substitutional defect Hf_Mo in an unsupported 2H-MoSe2 sheet one monolayer thick
functional: dielectric-dependent range-separated hybrid r2SCAN
remark: such values missed their lab check
(+/0) donor level above the valence band: 0.25 eV
(+/0) donor level below the conduction band: 2.19 eV
ε(+1/0) − E_vac: -5.74 eV
(0/−) acceptor level above the valence band: 1.02 eV
(0/−) acceptor level below the conduction band: 1.42 eV
ε(0/-1) − E_vac: -4.97 eV

Rh in Fm-3m, Y replacing Rh at the coherent twin interface with (111) twin plane
functional: r²SCAN
remark: this method missed its lab check
change in fault energy per 1% of sites, estimated for a dilute random solid solution: -8.8 mJ/m²

gas-phase reaction WO2F2 + H2 → WO2HF + HF
functional: CCSD(T)//PBE0-D3(BJ)
remark: not checked against measurements
enthalpy of reaction at 298 K: 111.5 kJ mol⁻¹

gaseous hydroxytrimethylsilane (SiMe3(OH)), Si atom (bonded to O and 3 C), free gas-phase molecule
functional: RPBE ΔSCF on r2SCAN+rVV10 geometries
vacuum-referenced Si 2p3/2 core-level binding energy calibrated against one experimental peak: 106.39 eV
Si 2p3/2 core-level shift with respect to Si bound to 4 H atoms in gaseous SiH4: -0.71 eV

Ta-site Cu in amorphous TaB2, averaged over sites
functional: PBEsol on r2SCAN geometries
remark: not checked against measurements; a learned potential made the glass
E_sub (vs. bulk Cu and bulk Ta): 2.15 eV

HfZrO4 in Pc, O-site C adjacent to O-site N, polar orthorhombic, plane-by-plane Hf/Zr (001) stacking, charge q = +3, at the O position with 2 bonds to Hf (d = 2.04–2.13 Å) and 1 to Zr (d = 2.17 Å) and that with 2 bonds to Hf (d = 2.13–2.25 Å) and 2 to Zr (d = 2.13–2.26 Å)
functional: r²SCAN
atoms-in-molecules (AIM) charge of one oxygen atom 1.8 Å from the defect's center: -1.26 e
atoms-in-molecules (AIM) charge of one hafnium atom 2.0 Å from the defect's center: 2.55 e
atoms-in-molecules (AIM) charge of one zirconium atom 2.6 Å from the defect's center: 2.61 e
2-atom average of the O net atomic charge (Bader) at 2.7 Å from the defect center: -1.33 e
atoms-in-molecules (AIM) charge of one hafnium atom 2.8 Å from the defect's center: 2.61 e
atoms-in-molecules (AIM) charge of one oxygen atom 3.0 Å from the defect's center: -1.32 e

amorphous Al2O3 with 7.2 OH per nm², reaction [C6H6N]* + Mo(cht)(CO)3 → [C6H6N]Mo(cht)(CO)2* + CO (Mo(cht)(CO)3 = tricarbonyl(cycloheptatriene)molybdenum) at a full inhibitor layer of aniline (bound by aniline + OH* → C6H6N* + H2O; 4.5 per nm²), 1.11 nm² cell, gas at 10 Pa
functional: transition-state theory on HSE06-D3(BJ)//r2SCAN+rVV10
remark: not checked against measurements; from a constrained structure, not a true saddle; one patch of a glass that a learned potential made; the slab has a lower form; with estimated vibrations
Arrhenius activation energy of the reaction from the adsorbed state at 250 °C: 5.95 eV
log10[k(250 °C)/s⁻¹] for the adsorbed precursor state reacting: -45.5
log10 of the reactive sticking probability at 250 °C: -58.4

amorphous InGaZnO4 of low density (5.53 g/cm³), O atom (bonded to 2 Ga and 1 Zn; 2.57 Å from the defect) at interstitial H (charge -1; as H on metal; nearest metals Zn at 1.6 Å, Ga at 2.0 Å, Zn at 3.0 Å, Zn at 3.1 Å and In at 3.2 Å)
functional: HSE06 on r2SCAN geometries
remark: such values missed their lab check; a learned potential made the glass; usually not the lowest form at this charge
C_Q (e²qQ/h) of ¹⁷O: 5.87 MHz